DFT results

When Sc3CoIn2 (space group P4/mmm) (biaxial ε∥ = +1.2%, (110) plane) is calculated with r²SCAN, the total magnetic moment per atom is 0.1 Bohr magnetons per atom.
When Li2Al2SSe3 (space group C2) is calculated with r²SCAN, the wavenumber of the lowest-lying optical phonon at the Brillouin zone centre (negative if imaginary) is 87.63 cm-1, the mean clamped-ion dielectric constant is 4.436 and the orientationally averaged refractive index in the long-wavelength limit is 2.106.